[r2SCAN+D3(BJ)] Cd2SnO4 (Pbam), Ca substituting for Sn, 1 in 4: substitution energy = 1.91 eV
[HSE] Hf3Rh2In3 intermetallic (#157), substitutional Ga on the In site, 1 in every 18 substituted: substitution energy = -0.18 eV
[r2SCAN+rVV10] V5Mn6Ga intermetallic (#12), substitutional Ta on the vanadium site (site 2 of 3), 1 in every 10 substituted (remark: doubtful: it includes the strain energy of another functional's geometry): substitution energy = 0.82 eV
[SevenNet-l3i5 (machine-learned potential)] ZrSn3S4Se4 (C2/m), I substituting for S (next to 2 Sn and 1 Zr), 1 in 8: substitution energy = -0.20 eV
[GGA-PBEsol] lithium scandium rhodium oxide (Li2ScRhO4) (#10), substitutional Cd on the Li site (site 2 of 2), 1 in every 8 substituted: substitution energy = 3.88 eV
[r²SCAN] Cu2CdGeSTe3 (#8), substitutional Br on the Te site (site 1 of 2), 1 in every 12 substituted: substitution energy = 0.06 eV
[rVV10] calcium manganese iodide (CaMn2I6) (#162), substitutional Te on the I site, 1 in every 18 substituted: substitution energy = 1.70 eV
[HSE] L12 Pt3In, substitutional Ti on the In site, 1 in every 8 substituted (remark: doubtful): substitution energy = -2.42 eV
[SOGGA] Hf2Cr3Al intermetallic (#166), substitutional Ge on the Al site, 1 in every 4 substituted: substitution energy = -0.94 eV
[MACE-MPA-0 (machine-learned potential)] TaZn3 (P4/mmm), Mn substituting for Ta, 1 in 8: substitution energy = 0.27 eV
[r²SCAN] palladium zinc selenide (Pd5ZnSe) (#123), substitutional S on the Se site, 1 in every 4 substituted: substitution energy = -0.06 eV
[HSE] T′-La2CuO4, substitutional Sb on the Cu site, 1 in every 5 substituted: substitution energy = -0.86 eV